Computed values

Within LC-ωPBE-D3(BJ)/SMD//B3LYP-D4 with no outer waters, the aqueous equilibrium [Zn(H2O)6]²⁺ + I⁻ ⇌ [ZnI(H2O)5]⁺ + H2O (remark: the same calculation in ωB97M-V/SMD missed its lab check; the method's mean absolute error on like measurements is 8.8 log units) is found to have a log10 of the binding constant at 25 °C of 4.0.